DFT results

| Compound | Space group | Method | Remark | Magnetic moment per atom [Bohr magnetons per atom] |
|---|---|---|---|---|
| Gd15TiSi8O40 | P1 | r²SCAN | the magnetic order is undecided | 0.6 |
| CeThO4 | I41/amd, #141 | HSE | - | 0.0 |
| AgHgCd2InTeS4 | C2221, #20 | r²SCAN+rVV10 | - | 0.0 |
| O3-LiFeO2 | - | r²SCAN+U | - | 0.0 |
| CaRhPd6 | P63/mmc, #194 | r²SCAN | - | 0.3 |
| Lu2Mo3O12 | Pbcn, #60 | r²SCAN | - | 0.0 |
| ZrGeSi2Te6 | R3, #146 | r²SCAN+D4 | - | 0.0 |
| Ba2BiAlSeS4 | Pnma, #62 | r²SCAN+rVV10 | - | 0.0 |
| ZnIn2GeN4 | P-42m, #111 | r²SCAN+rVV10 | - | 0.0 |
| Sr2Nb6OF16 | I4/m, #87 | r²SCAN | - | 0.0 |
| Cs2Ca2BiSb | P4mm | r²SCAN+rVV10 | - | 0.0 |
| Na3Sr2CaIn3O9 | C2, #5 | r²SCAN | - | 0.0 |
| Ti13Pt19N6 | Pm-3m, #221 | r²SCAN | - | 0.0 |
| fluorite-type PtAl2 | - | r²SCAN | - | 0.0 |
| SrCa2WO6 | R3 | HSE | - | 0.0 |
| HfSnO4 | Pmmm | r²SCAN | - | 0.0 |